* Pt5 Sc4 Zr1 in P4/mmm: DFT-r2SCAN ⟨q_Bader⟩(Sc) 1.68 e, ⟨q_Bader⟩(Zr) 1.73 e, ⟨q_Bader⟩(Pt) -1.69 e
* Ag2InF6 in P21/c: DFT-r2SCAN ⟨q_Bader⟩(Ag) 1.07 e, ⟨q_Bader⟩(In) 2.17 e, ⟨q_Bader⟩(F) -0.72 e
* Pt1 Si2 Zr1 in Cmcm: DFT-r2SCAN ⟨q_Bader⟩(Zr) 1.58 e, ⟨q_Bader⟩(Pt) -2.39 e, ⟨q_Bader⟩(Si) 0.40 e
* H6 K2 Na1 Rh1 in P-3m1: DFT-r2SCAN ⟨q_Bader⟩(K) 0.82 e, ⟨q_Bader⟩(Na) 0.83 e, ⟨q_Bader⟩(Rh) 0.12 e, ⟨q_Bader⟩(H) -0.43 e
* Pt4 Ru1 Ta5 in P4/mmm: DFT-r2SCAN ⟨q_Bader⟩(Ta) 1.14 e, ⟨q_Bader⟩(Ru) -1.02 e, ⟨q_Bader⟩(Pt) -1.17 e
* Co1 Li4 Mn1 O6 in C2: r2SCAN+U ⟨q_Bader⟩(Li) 0.90 e, ⟨q_Bader⟩(Co) 1.66 e, ⟨q_Bader⟩(Mn) 1.99 e, ⟨q_Bader⟩(O) -1.21 e
* Na2CeScSe4 in P2/m: r2SCAN+rVV10 ⟨q_Bader⟩(Na) 0.86 e, ⟨q_Bader⟩(Ce) 1.78 e, ⟨q_Bader⟩(Sc) 1.83 e, ⟨q_Bader⟩(Se) -1.33 e
* C7H7ClCuNO2 in P21/c: r2SCAN+rVV10 ⟨q_Bader⟩(N) -1.31 e, ⟨q_Bader⟩(H) 0.16 e, ⟨q_Bader⟩(Cu) 0.64 e, ⟨q_Bader⟩(C) 0.38 e, ⟨q_Bader⟩(O) -1.24 e, ⟨q_Bader⟩(Cl) -0.65 e
* Au4 Yb1 in I4/m: DFT-r2SCAN ⟨q_Bader⟩(Yb) 1.57 e, ⟨q_Bader⟩(Au) -0.39 e
* Ca3 O12 Se4 Zn1 in I41/a: DFT-r2SCAN ⟨q_Bader⟩(Ca) 1.67 e, ⟨q_Bader⟩(Zn) 1.35 e, ⟨q_Bader⟩(Se) 2.04 e, ⟨q_Bader⟩(O) -1.21 e
* Ba2 Bi2 Ga3 in C2/m: r2SCAN+rVV10 ⟨q_Bader⟩(Ba) 1.24 e, ⟨q_Bader⟩(Ga) -0.25 e, ⟨q_Bader⟩(Bi) -0.87 e
* Ag3 Ba4 Te1 in Pm: DFT-r2SCAN ⟨q_Bader⟩(Ba) 1.16 e, ⟨q_Bader⟩(Ag) -1.08 e, ⟨q_Bader⟩(Te) -1.41 e